Compound & Case & Method & Remark & log10 k_∞ (s⁻¹), upper bound, 200 °C & log10 k_∞ (s⁻¹), upper bound, 300 °C & log10 k_∞ (s⁻¹), upper bound, 400 °C \\
\hline
the gas-phase reaction TiMe(OMe)3 → TiMe(OMe)2 + OMe & - & a collision-limit estimate on r2SCAN-D4//PBE0-D3(BJ) & not checked against measurements & -26.7 & -18.5 & -12.7 \\
gas-phase reaction [In(NEt2)]2 → 2 In(NEt2) & - & a collision-limit estimate on CCSD(T)//PBE0-D3(BJ) & not checked against measurements & 6.4 & 8.5 & 10.1 \\
gas-phase reaction Ti(MeCp)(NH2)3 → Ti(MeCp)(NH2)2 + NH2 & - & a collision-limit estimate on ωB97M-V//PBE0-D3(BJ) & not checked against measurements; unsure, as CCSD(T) disagrees & -14.3 & -8.6 & -4.7 \\
gas-phase reaction [SnBr2]2 → 2 SnBr2 & - & a collision-limit estimate on PBE0-D3(BJ) & not checked against measurements & 6.6 & 8.7 & 10.3 \\
the gas-phase reaction AlH2(NEtMe) → AlH2 + NEtMe & - & a collision-limit estimate on r2SCAN-D4//PBE0-D3(BJ) & not checked against measurements & -21.6 & -14.6 & -9.7 \\
gas-phase reaction TiCp(OMe)3 → TiCp(OMe)2 + OMe & - & a collision-limit estimate on CCSD(T)//PBE0-D3(BJ) & not checked against measurements & -20.7 & -13.8 & -8.9 \\
gas-phase reaction Ta(nPr)Cl4 → TaCl4 + nPr & - & a collision-limit estimate on r2SCAN-D4//PBE0-D3(BJ) & not checked against measurements & -2.3 & 1.6 & 4.3 \\
the gas-phase reaction ZnCl(OPh) → ZnCl + OPh & - & a collision-limit estimate on ωB97M-V//PBE0-D3(BJ) & not checked against measurements & -12.9 & -7.5 & -3.6 \\
gas-phase reaction ScCl3(SMe2) → ScCl3 + Me2S & - & a collision-limit estimate on CCSD(T)//PBE0-D3(BJ) & not checked against measurements & 2.9 & 5.5 & 7.3 \\
the gas-phase reaction IrCp(CO)(PMe3) → IrCp(PMe3) + CO & - & a collision-limit estimate on ωB97M-V//PBE0-D3(BJ) & not checked against measurements & -13.1 & -7.6 & -3.7 \\
gas-phase reaction SiCl3(OtBu) → SiCl2(OtBu) + Cl & - & a collision-limit estimate on ωB97M(2)//PBE0-D3(BJ) & not checked against measurements & -34.5 & -25.4 & -19.1 \\
the gas-phase reaction Si(OH)(OMe)3 → Si(OH)(OMe)2 + OMe & - & a collision-limit estimate on ωB97M(2)//PBE0-D3(BJ) & not checked against measurements & -37.8 & -27.8 & -20.7 \\
gas-phase reaction MgCpMe → MgCp + Me & - & a collision-limit estimate on ωB97M(2)//PBE0-D3(BJ) & not checked against measurements & -11.7 & -6.5 & -2.9 \\
gas-phase reaction [LiBr]2 → 2 LiBr & - & a collision-limit estimate on PBE0-D3(BJ) & not checked against measurements & -6.1 & -2.2 & 0.5 \\
gas-phase reaction Cu(nacnac)(py) → Cu(nacnac) + pyridine & nacnac: N,N'-dimethyl-2,4-pentanediiminato, py: pyridine & a collision-limit estimate on ωB97M(2)//PBE0-D3(BJ) & not checked against measurements & 7.2 & 9.2 & 10.5 \\
the gas-phase reaction SnCl2(SMe2) → SnCl2 + Me2S & - & a collision-limit estimate on PBE0-D3(BJ) & not checked against measurements & 8.2 & 9.8 & 11.0 \\
gas-phase reaction La(OH)3 → La(OH)2 + OH & - & a collision-limit estimate on r2SCAN-D4//PBE0-D3(BJ) & not checked against measurements & -37.0 & -27.5 & -20.9 \\
gas-phase reaction Ag(OMe) → Ag + OMe & - & a collision-limit estimate on CCSD(T)//PBE0-D3(BJ) & not checked against measurements & -3.7 & -0.3 & 2.1 \\
gas-phase reaction CoCp(CO)(SMe2) → CoCp(SMe2) + CO & - & a collision-limit estimate on ωB97M(2)//PBE0-D3(BJ) & not checked against measurements; far from the other functionals; a ground state's spin is unsure & -12.8 & -7.1 & -3.2 \\
gas-phase reaction ScCl → Sc + Cl & - & a collision-limit estimate on CCSD(T)//PBE0-D3(BJ) & not checked against measurements; a ground state's spin is unsure; the program warned about an electronic state & -32.9 & -24.5 & -18.5 \\
gas-phase reaction TiI3 → TiI2 + I & - & a collision-limit estimate on PBE0-D3(BJ) & not checked against measurements & -14.3 & -9.0 & -5.2 \\
gas-phase reaction W(O)H4 → W(O)H3 + H & - & a collision-limit estimate on CCSD(T)//PBE0-D3(BJ) & not checked against measurements & -12.8 & -7.6 & -3.9 \\
the gas-phase reaction Ti(C5Me5)(NEt2)3 → Ti(C5Me5)(NEt2)2 + NEt2 & - & a collision-limit estimate on ωB97M(2)//PBE0-D3(BJ) & not checked against measurements & -6.5 & -1.6 & 1.9 \\
the gas-phase reaction [Ge(OH)2]2 → 2 Ge(OH)2 & - & a collision-limit estimate on ωB97M-V//PBE0-D3(BJ) & not checked against measurements & 8.3 & 10.1 & 11.3 \\